Calculated properties

formula; symmetry; method; result
Bi2Sn2Te5; P-3m1, no. 164; r2SCAN+rVV10; "root-mean-square displacement of Bi along one axis at 298 K 0.119 angstrom; root-mean-square displacement of Sn along one axis at 298 K 0.136 angstrom; root-mean-square displacement of Te along one axis at 298 K 0.119 angstrom"
rhenium dioxide trifluoride; P21/c, no. 14; r2SCAN+rVV10; "root-mean-square displacement of Re along one axis at 298 K 0.112 angstrom; root-mean-square displacement of O along one axis at 298 K 0.145 angstrom; root-mean-square displacement of F along one axis at 298 K 0.140 angstrom"
BaGd2Se4; Pnma, no. 62; r2SCAN+rVV10; "root-mean-square displacement of Ba along one axis at 298 K 0.100 angstrom; root-mean-square displacement of Gd along one axis at 298 K 0.092 angstrom; root-mean-square displacement of Se along one axis at 298 K 0.096 angstrom"
AuBe5; F-43m, no. 216; r2SCAN; "root-mean-square displacement of Au along one axis at 298 K 0.067 angstrom; root-mean-square displacement of Be along one axis at 298 K 0.083 angstrom"
CuZn2GaTe4; I-42m; r2SCAN+rVV10; "root-mean-square displacement of Cu along one axis at 298 K 0.126 angstrom; root-mean-square displacement of Zn along one axis at 298 K 0.120 angstrom; root-mean-square displacement of Ga along one axis at 298 K 0.107 angstrom; root-mean-square displacement of Te along one axis at 298 K 0.102 angstrom"
ditungsten nitride; P63/mmc, no. 194; r2SCAN; "root-mean-square displacement of W along one axis at 298 K 0.048 angstrom; root-mean-square displacement of N along one axis at 298 K 0.060 angstrom"
Ag2CuFeO4; P2/m; r2SCAN+U; "root-mean-square displacement of Ag along one axis at 298 K 0.092 angstrom; root-mean-square displacement of Cu along one axis at 298 K 0.069 angstrom; root-mean-square displacement of Fe along one axis at 298 K 0.076 angstrom; root-mean-square displacement of O along one axis at 298 K 0.080 angstrom"
MgNi2P; Pnma; r2SCAN; "root-mean-square displacement of Mg along one axis at 298 K 0.089 angstrom; root-mean-square displacement of Ni along one axis at 298 K 0.079 angstrom; root-mean-square displacement of P along one axis at 298 K 0.068 angstrom"
lithium thioindate; Pna21, no. 33; r2SCAN; "root-mean-square displacement of Li along one axis at 298 K 0.146 angstrom; root-mean-square displacement of In along one axis at 298 K 0.113 angstrom; root-mean-square displacement of S along one axis at 298 K 0.116 angstrom"
2-MnP4; P-1; r2SCAN; "root-mean-square displacement of Mn along one axis at 298 K 0.049 angstrom; root-mean-square displacement of P along one axis at 298 K 0.059 angstrom"
NZP-type CaHf4(PO4)6; -; r2SCAN; "root-mean-square displacement of Ca along one axis at 298 K 0.120 angstrom; root-mean-square displacement of Hf along one axis at 298 K 0.066 angstrom; root-mean-square displacement of P along one axis at 298 K 0.073 angstrom; root-mean-square displacement of O along one axis at 298 K 0.116 angstrom"
β-beryllium iodide; -; r2SCAN+rVV10; "root-mean-square displacement of Be along one axis at 298 K 0.140 angstrom; root-mean-square displacement of I along one axis at 298 K 0.146 angstrom"
CrSnRuO6; P42nm, no. 102; r2SCAN+U; "root-mean-square displacement of Cr along one axis at 298 K 0.054 angstrom; root-mean-square displacement of Sn along one axis at 298 K 0.054 angstrom; root-mean-square displacement of Ru along one axis at 298 K 0.049 angstrom; root-mean-square displacement of O along one axis at 298 K 0.071 angstrom"
Mn2Ge; P63/mmc, no. 194; r2SCAN; "root-mean-square displacement of Mn along one axis at 298 K 0.093 angstrom; root-mean-square displacement of Ge along one axis at 298 K 0.089 angstrom"
MnGaIrO6; C2/c; r2SCAN+U; "root-mean-square displacement of Mn along one axis at 298 K 0.065 angstrom; root-mean-square displacement of Ga along one axis at 298 K 0.068 angstrom; root-mean-square displacement of Ir along one axis at 298 K 0.053 angstrom; root-mean-square displacement of O along one axis at 298 K 0.072 angstrom"
Cs3SbS3; P213; r2SCAN+rVV10; "root-mean-square displacement of Cs along one axis at 298 K 0.187 angstrom; root-mean-square displacement of Sb along one axis at 298 K 0.178 angstrom; root-mean-square displacement of S along one axis at 298 K 0.182 angstrom"
Ca6MnN5; P63/mcm, no. 193; r2SCAN; "root-mean-square displacement of Ca along one axis at 298 K 0.088 angstrom; root-mean-square displacement of Mn along one axis at 298 K 0.069 angstrom; root-mean-square displacement of N along one axis at 298 K 0.093 angstrom"
EuGe3; P63/mmc, no. 194; r2SCAN; "root-mean-square displacement of Eu along one axis at 298 K 0.117 angstrom; root-mean-square displacement of Ge along one axis at 298 K 0.107 angstrom"
FeP2O7; P21/m; r2SCAN+U; "root-mean-square displacement of Fe along one axis at 298 K 0.091 angstrom; root-mean-square displacement of P along one axis at 298 K 0.086 angstrom; root-mean-square displacement of O along one axis at 298 K 0.128 angstrom"
SrFe3(P2O7)2; P21/c, no. 14; r2SCAN+U; "root-mean-square displacement of Sr along one axis at 298 K 0.093 angstrom; root-mean-square displacement of Fe along one axis at 298 K 0.078 angstrom; root-mean-square displacement of P along one axis at 298 K 0.068 angstrom; root-mean-square displacement of O along one axis at 298 K 0.089 angstrom"
BaCd2Ge2; I4/mmm, no. 139; r2SCAN; "root-mean-square displacement of Ba along one axis at 298 K 0.110 angstrom; root-mean-square displacement of Cd along one axis at 298 K 0.121 angstrom; root-mean-square displacement of Ge along one axis at 298 K 0.112 angstrom"
AgGaTeS; Cc, no. 9; r2SCAN+rVV10; "root-mean-square displacement of Ag along one axis at 298 K 0.170 angstrom; root-mean-square displacement of Ga along one axis at 298 K 0.115 angstrom; root-mean-square displacement of Te along one axis at 298 K 0.121 angstrom; root-mean-square displacement of S along one axis at 298 K 0.118 angstrom"
LiInO2; I41/amd; r2SCAN; "root-mean-square displacement of Li along one axis at 298 K 0.173 angstrom; root-mean-square displacement of In along one axis at 298 K 0.068 angstrom; root-mean-square displacement of O along one axis at 298 K 0.089 angstrom"
europium thioaluminate; Cccm, no. 66; r2SCAN; "root-mean-square displacement of Eu along one axis at 298 K 0.110 angstrom; root-mean-square displacement of Al along one axis at 298 K 0.096 angstrom; root-mean-square displacement of S along one axis at 298 K 0.100 angstrom"